First-principles data

Calculations on H2O adsorbed on a full inhibitor layer of ethanol (bound by EtOH → C2H5O* + ½ H2; 5.7 per nm²) on clean Ru(0001) (simulation cell cross-section 1.57 nm²) with rev-vdW-DF2//r2SCAN+rVV10 (remark: r2SCAN+rVV10 missed its lab check on layers' densities and losses; includes a rearrangement of the surface) yield a molecular adsorption energy (negative if bound) of -0.41 eV.
With DFT-r2SCAN, we obtain for an O atom (bonded to 2 Ga and 1 Zn; to 2 Ga and 2 Zn without the defect; 3.94 Å from the defect) at an O vacancy (charge +2; the missing O was bonded to 1 In, 1 Ga and 1 Zn; nearest metals In at 2.2 Å, Ga at 2.5 Å, Zn at 2.7 Å, Zn at 3.0 Å and Ga at 3.8 Å) in amorphous oxide with a metal composition of In:Ga:Zn = 1:3:2 (remark: such values missed their lab check; a learned potential made the glass; includes a lasting rearrangement of the glass; the sign means little, as η is near 1) a quadrupole coupling C_Q of ¹⁷O of -4.58 MHz and a field-gradient asymmetry η of 0.97.
Calculations on a C atom (bonded to 3 H and C; one of 4 alike) of intact adsorbed Si(OEt)4 on clean Ir(111) (adsorption density 0.98 nm⁻²) with RPBE ΔSCF on r2SCAN+rVV10 geometries (remark: not checked against measurements) yield a core-level C 1s binding-energy shift (relative to C bonded to 3 H and C in gaseous Si(OEt)4, after adding the adsorbate-free surface's work function) of -0.44 eV.
With HSE06 on r2SCAN geometries, we obtain for a Ga atom (neighbours O at 1.81, 1.82 and 1.92 Å; H at 1.65 Å; nearest metal In at 3.14 Å; 1.65 Å from the defect) at an O vacancy holding one H (charge +1; as H on metal; the missing O was bonded to 2 In and 1 Ga; nearest metals Ga at 1.7 Å, In at 2.0 Å, In at 2.4 Å, Ga at 3.3 Å and Zn at 3.8 Å) in low-density amorphous structure of InGaZnO$_{4}$ at 4.75 grams per cubic centimetre (remark: such values missed their lab check; a learned potential made the glass) a quadrupole coupling C_Q of ⁷¹Ga of 23.0 MHz and a field-gradient asymmetry η of 0.50.
With CCSD(T)//ωB97X-D3(BJ), we obtain for the gas-phase dissociative electron attachment e⁻ + InClI2 → InI2⁻ + Cl (remark: not checked against measurements) a thermochemical threshold energy at 0 K of 0.29 eV.
Calculations on an m-HfO$_{2}$ (011) slab in vacuum (P21/c, 3 cation layers) (pristine surface) with r2SCAN+rVV10 (remark: not checked against measurements; the k-mesh can miss a band edge) yield an electron affinity (from the bulk band edge, face with the higher vacuum level) of 2.65 eV and an electron affinity (from the bulk band edge, face with the lower vacuum level) of 2.00 eV.
Calculations on the reaction Si-O + HBr → Si-Br + H-O of one molecule with one Si-O bond in methyl-terminated OSG (SiCOH) with Me/Si = 1.0 (Si$_{22}$C$_{22}$O$_{33}$H$_{66}$ cell) (local geometry of one 1.65 Å bond selected for low product-state energy: target Si linked to 3 O and 1 C, outgoing O to 2 Si with a bridging angle of 128°) with r2SCAN+rVV10 (remark: the glass is a bond-switching model; rough, as the saddle's unstable mode wasn't resolved) yield a zero-point correction to the transition-state energy (relative to the free gas and the empty glass) of 0.12 eV.
Calculations on polar orthorhombic (Pca21) HfO$_{2}$ with N on 6.25% of the anion sites and compensating vacancies on 3.12% of the O sites (fully relaxed Hf$_{32}$O$_{58}$N$_{4}$ supercell) with DFT-r2SCAN yield a mean static permittivity (at fixed strain) of 24.5, a static permittivity along the long axis a (at fixed strain) of 20.4, a static permittivity along b (at fixed strain) of 25.4 and a static permittivity along the polar axis c (at fixed strain) of 27.6.
With DFT (LDA), we obtain for monoclinic ZrO$_{2}$ of space group P21/c with a cation-site Ge fraction of 12.5%, dopants filling adjacent cation planes in sequence normal to the polar phase's b axis (fully relaxed Zr$_{28}$Ge$_{4}$O$_{64}$ supercell) (remark: not checked against measurements; the monoclinic phase is strongly distorted) a shortest edge of the pseudocubic cell of 5.044 Å, a middle edge of the pseudocubic cell of 5.084 Å and a longest edge of the pseudocubic cell of 5.298 Å.
Calculations on a C atom (in C12H15Ru; bonded to H, 2 C and Ru; one of 7 alike) of reacted (benzene)(1,3-cyclohexadiene)ruthenium (turned into C12H15Ru (with H from the slab, on Si)) on Si0.5Ge0.5(100)-(2×1), with one H on each dimer atom (coverage 0.82 per nm²) with PBEsol ΔSCF on r2SCAN+rVV10 geometries (remark: its lab check passed, but had no case like this; one random arrangement of the alloy; other products may be lower) yield a core-level C 1s binding energy (from the vacuum level of the adsorbate-free surface, calibrated to one measured line) of 289.39 eV.
Calculations on the added Ni atom (originally bonded to 3 Ni) on (111) surface of nickel with one adatom (1.30 nm^2 surface supercell) with r2SCAN+rVV10 yield a Bader charge of the Ni atom of 0.11 e and a length of the Ni atom's shortest bond to the surface of 2.29 Å.
With ωB97M-V//ωB97X-D3(BJ), we obtain for the gas-phase dissociative electron attachment e⁻ + InMe2(SiCl3) → InMe(SiCl3) + CH3⁻ (remark: not checked against measurements) a thermochemical threshold energy at 0 K of 2.66 eV.